{"compound": "one additional Br atom incorporated in an amorphous Ti₄₂Si₈N₅₀ matrix", "system": "in one cell, at the highest saddle of the easiest endless path, with nearby atoms Ti 2.33, Si 2.39, Ti 2.49, Ti 2.55, N 2.60, N 2.65, N 2.66 Å away, without zero-point energy", "method": "r²SCAN", "remark": "not checked against measurements; the glass itself settled at a site, which makes this unsure; a most stable site has a host atom moved to another place, and a lower one may have been missed; an unconverged hop may be higher; for H in metallic glasses such barriers are mostly above the measured ones; a learned potential made the glass", "energy barrier to diffusion E_diff [eV]": 4.88}
{"compound": "one additional S atom incorporated in an amorphous Ti₃₅Al₁₅N₅₀ matrix", "system": "averaged over cells, excluding ZPE", "method": "PBEsol on rescaled r2SCAN geometries", "remark": "not checked against measurements; a site's energy may be too low, if the glass itself settled; the glass itself settled at a saddle, which makes this unsure; a most stable site has a host atom moved to another place, and a lower one may have been missed; an unconverged hop may be higher; the glass itself settled at a site, which makes this unsure; one hop may have a higher saddle; for H in metallic glasses such barriers are mostly above the measured ones; a learned potential made the glass", "energy barrier to diffusion E_diff [eV]": 4.41}
{"compound": "one additional Cl atom incorporated in an amorphous Ta₇₅Si₂₅ matrix", "system": "in one cell, at the highest saddle of the easiest endless path, with nearby atoms Ta 2.33, Ta 2.34, Ta 2.40, Ta 2.41, Ta 2.95 Å away, without zero-point energy", "method": "PBEsol on rescaled r2SCAN geometries", "remark": "not checked against measurements; a most stable site has a host atom moved to another place, and a lower one may have been missed; for H in metallic glasses such barriers are mostly above the measured ones; a learned potential made the glass", "energy barrier to diffusion E_diff [eV]": 2.13}
{"compound": "one additional S atom incorporated in an amorphous Ta₂N matrix", "system": "in one cell, at the highest saddle of the easiest endless path, with nearby atoms Ta 2.25, Ta 2.34, Ta 2.38, Ta 2.44, Ta 2.53, Ta 2.78 Å away, without zero-point energy", "method": "PBEsol on rescaled r2SCAN geometries", "remark": "not checked against measurements; a most stable site has a host atom moved to another place, and a lower one may have been missed; an unconverged hop may be higher; for H in metallic glasses such barriers are mostly above the measured ones; a learned potential made the glass", "energy barrier to diffusion E_diff [eV]": 3.28}
{"compound": "one additional F atom incorporated in an amorphous Ti₄₂C₁₇N₄₁ matrix", "system": "in one simulation cell, at the highest saddle point of the most favorable long-range diffusion path, 1.99, 2.03 and 2.50 Å from neighboring Ti atoms, excluding zero-point energy", "method": "RPBE on rescaled r2SCAN geometries", "remark": "not checked against measurements; a site's energy may be too low, if the glass itself settled; a cell of the glass isn't fully settled; the settled glass's own saddles weren't calculated, which makes the barrier unsure; a most stable site has a host atom moved to another place, and a lower one may have been missed; for H in metallic glasses such barriers are mostly above the measured ones; a learned potential made the glass", "energy barrier to diffusion E_diff [eV]": 2.82}
{"compound": "one additional C atom incorporated in an amorphous Ta₂N matrix", "system": "in one cell, highest saddle point of the easiest endless diffusion path, with Ta neighbours at 2.00, 2.03, 2.18 and 2.42 Å, ZPE neglected", "method": "PBEsol on rescaled r2SCAN geometries", "remark": "not checked against measurements; a most stable site has a host atom moved to another place, and a lower one may have been missed; an unconverged hop may be higher; for H in metallic glasses such barriers are mostly above the measured ones; a learned potential made the glass", "energy barrier to diffusion E_diff [eV]": 2.93}
{"compound": "one additional S atom incorporated in an amorphous Ta₃₆Si₁₄N₅₀ matrix", "system": "averaged over cells, excluding ZPE", "method": "PBEsol on rescaled r2SCAN geometries", "remark": "not checked against measurements; a cell of the glass isn't fully settled; the settled glass's own saddles weren't calculated, which makes the barrier unsure; a most stable site has a host atom moved to another place, and a lower one may have been missed; leaves out a cell with no converged saddle; for H in metallic glasses such barriers are mostly above the measured ones; a learned potential made the glass", "energy barrier to diffusion E_diff [eV]": 3.36}
{"compound": "one additional N atom incorporated in an amorphous TaC matrix", "system": "single cell, highest saddle of the easiest percolating path, neighbours C 1.46, Ta 1.93, Ta 1.96, Ta 2.46 Å, no ZPE", "method": "r²SCAN", "remark": "not checked against measurements; a site's energy may be too low, if the glass itself settled; a most stable site has a host atom moved to another place, and a lower one may have been missed; for H in metallic glasses such barriers are mostly above the measured ones; a learned potential made the glass", "energy barrier to diffusion E_diff [eV]": 3.92}
{"compound": "one additional O atom incorporated in an amorphous Ti₃₈B₂₅N₃₇ matrix", "system": "in one cell, at the highest saddle of the easiest endless path, with nearby atoms B 1.49, B 1.69, B 1.73, Ti 2.04, Ti 2.61 Å away, without zero-point energy", "method": "RPBE on rescaled r2SCAN geometries", "remark": "not checked against measurements; a site's energy may be too low, if the glass itself settled; a most stable site has a host atom moved to another place, and a lower one may have been missed; for H in metallic glasses such barriers are mostly above the measured ones; a learned potential made the glass", "energy barrier to diffusion E_diff [eV]": 3.20}
{"compound": "one additional F atom incorporated in an amorphous W₄N matrix", "system": "in one simulation cell, at the highest saddle point of the most favorable long-range diffusion path, 2.03, 2.05 and 2.38 Å from neighboring W atoms, excluding zero-point energy", "method": "PBEsol on rescaled r2SCAN geometries", "remark": "not checked against measurements; the glass itself settled at a site, which makes this unsure; a most stable site has a host atom moved to another place, and a lower one may have been missed; for H in metallic glasses such barriers are mostly above the measured ones; a learned potential made the glass", "energy barrier to diffusion E_diff [eV]": 2.31}
{"compound": "one additional C atom incorporated in an amorphous TiSi matrix", "system": "averaged over cells, excluding ZPE", "method": "RPBE on rescaled r2SCAN geometries", "remark": "not checked against measurements; a site's energy may be too low, if the glass itself settled; a most stable site has a host atom moved to another place, and a lower one may have been missed; for H in metallic glasses such barriers are mostly above the measured ones; a learned potential made the glass", "energy barrier to diffusion E_diff [eV]": 2.10}